Calculated properties

| compound | space group | functional | calculated E_gap [eV] |
|---|---|---|---|
| cubic TiTaMnNi | No. 216 | GW (G0W0@PBE) | 0.00 |